Calculated properties

## Mg3P2 [P-3m1]
r²SCAN+rVV10 results
static dielectric constant κ: 19.7

## BaBiO2Cl [Cmcm]
DFT (r2SCAN) results
static dielectric constant κ: 12.2

## Cs2PtTe2 [Immm]
r²SCAN+rVV10 results
static dielectric constant κ: 8.9

## tetradymite-type Bi2TeSe2
r²SCAN+rVV10 results
static dielectric constant κ: 73.2

## TiIrP [F-43m]
DFT (r2SCAN) results
static dielectric constant κ: 23.3

## Hf2Te4O11Cl2 [P-1]
r²SCAN+rVV10 results
static dielectric constant κ: 15.7

## LaAuO2 [P6_3/mmc]
DFT (r2SCAN) results
static dielectric constant κ: 12.8

## Li2SiN2 [I-42d]
DFT (r2SCAN) results
static dielectric constant κ: 9.9

## Ca2PdTiO6 [P21/c]
DFT (r2SCAN) results
static dielectric constant κ: 38.7

## Mg2TaCu3P4 [P-42m]
DFT (LDA) results
static dielectric constant κ: 14.2

## LiBe2F5 [C2/c]
r²SCAN+rVV10 results
static dielectric constant κ: 4.0

## Cs2ZrSCl4 [P4mm]
DFT (r2SCAN) results
static dielectric constant κ: 12.9

## Cs3GaF6 [I4/m]
DFT (r2SCAN) results
static dielectric constant κ: 8.0

## rubidium tetraperoxotantalate [I-42m]
DFT (r2SCAN) results
static dielectric constant κ: 8.0

## LiAl(CN2)2 [C2/m]
DFT (r2SCAN) results
static dielectric constant κ: 9.5

## K4HgSb2 [R-3m]
r²SCAN+rVV10 results
static dielectric constant κ: 7.7